DFT results

| crystal | space group | theory | result |
|---|---|---|---|
| NaCeScCl₆ | C2/c | r²SCAN+U | mean atomic volume 27.6 Å^3/atom |
| NaSrB₅O₉ | P2₁/c | r2SCAN | average Bader charge of Na 0.90 e; average Bader charge of Sr 1.69 e; average Bader charge of B 2.43 e; average Bader charge of O -1.64 e |
| schafarzikite-type NiSb₂O₄ | - | r²SCAN+U | average Bader charge of Ni 1.36 e; average Bader charge of Sb 1.90 e; average Bader charge of O -1.29 e |
| Sc2ZrPdCu2Al3 | Amm2 | r2SCAN | C11 160 GPa; C12 99.2 GPa; C13 98.9 GPa; C22 171 GPa; C23 76.6 GPa; C33 174 GPa |